compound & space group & case & theory & D(E) averaged from about 0.2 eV below to about 0.2 eV above E$_F$ [states/eV per atom] \\
\hline
(110) GeTaTi$_2$ surface & No. 123 & film 9.4 angstroms in thickness & HSE12+SOC & 0.479 \\